| formula | symmetry | method | electronic density of states near the Fermi level (within about 0.2 eV) [states/eV per atom] |
|---|---|---|---|
| Mn1 Ta2 V2 W1 | P4mm | PBEsol+SOC | 0.787 |
| NiAl2 | P-62m | MS-B86bl | 0.365 |